* neutral Sc atom interacting with a neutral Cr atom in vacuum, lowest-lying state found, measured from the free-atom dissociation limit: scalar-relativistic r²SCAN (remark: not checked against measurements) interaction energy (0.5 Å apart) 966.9 eV, interaction energy (0.6 Å apart) 532.1 eV, interaction energy (0.7 Å apart) 286.7 eV, interaction energy (0.8 Å apart) 164.4 eV, interaction energy (0.9 Å apart) 100.3 eV, interaction energy (1 Å apart) 60.67 eV
* neutral Ag atom interacting with a neutral In atom in vacuum, lowest-lying state found, measured from the free-atom dissociation limit: scalar-relativistic r²SCAN (remark: not checked against measurements) interaction energy (0.35 Å apart) 8834.8 eV, interaction energy (0.4 Å apart) 6093.2 eV, interaction energy (0.45 Å apart) 4401.4 eV, interaction energy (0.5 Å apart) 3277.6 eV, interaction energy (0.6 Å apart) 1869.5 eV, interaction energy (0.7 Å apart) 1070.2 eV
* neutral Rh atom interacting with a neutral Os atom in vacuum, lowest-lying state found, measured from the free-atom dissociation limit: scalar-relativistic r²SCAN (remark: not checked against measurements) interaction energy (0.4 Å apart) 7715.2 eV, interaction energy (0.45 Å apart) 5341.8 eV, interaction energy (0.5 Å apart) 3779.8 eV, interaction energy (0.6 Å apart) 2041.8 eV, interaction energy (0.7 Å apart) 1168.8 eV, interaction energy (0.8 Å apart) 678.9 eV
* an isolated pair of neutral P and V atoms, lowest electronic state found, relative to the separate atoms: scalar-relativistic Hartree-Fock (remark: not checked against measurements) interaction energy (1.6 Å apart) 6.512 eV, interaction energy (1.8 Å apart) 2.616 eV, interaction energy (2 Å apart) 0.727 eV
* neutral Y atom interacting with a neutral Re atom in vacuum, lowest-lying state found, measured from the free-atom dissociation limit: scalar-relativistic PBE0 (remark: not checked against measurements; lacks spin-orbit coupling, which matters here) interaction energy (1.1 Å apart) 135.8 eV, interaction energy (1.2 Å apart) 83.18 eV, interaction energy (1.3 Å apart) 50.43 eV, interaction energy (1.4 Å apart) 29.85 eV, interaction energy (1.5 Å apart) 16.99 eV, interaction energy (1.6 Å apart) 9.166 eV
* neutral Fe atom interacting with a neutral Pb atom in vacuum, lowest-lying state found, measured from the free-atom dissociation limit: scalar-relativistic LDA (remark: not checked against measurements; lacks spin-orbit coupling, which matters here) interaction energy (1.6 Å apart) 11.12 eV, interaction energy (1.8 Å apart) 2.500 eV, interaction energy (2 Å apart) -1.368 eV, interaction energy (2.2 Å apart) -2.772 eV, interaction energy (2.4 Å apart) -3.093 eV
* neutral N atom interacting with a neutral Ta atom in vacuum, lowest-lying state found, measured from the free-atom dissociation limit: scalar-relativistic PBE0 (remark: not checked against measurements) interaction energy (0.5 Å apart) 761.0 eV, interaction energy (0.6 Å apart) 418.7 eV, interaction energy (0.7 Å apart) 234.9 eV
* neutral Te atom interacting with a neutral Re atom in vacuum, lowest-lying state found, measured from the free-atom dissociation limit: scalar-relativistic r²SCAN (remark: not checked against measurements) interaction energy (0.4 Å apart) 8436.7 eV, interaction energy (0.45 Å apart) 5842.9 eV, interaction energy (0.5 Å apart) 4182.1 eV, interaction energy (0.6 Å apart) 2300.0 eV, interaction energy (0.7 Å apart) 1319.5 eV, interaction energy (0.8 Å apart) 780.6 eV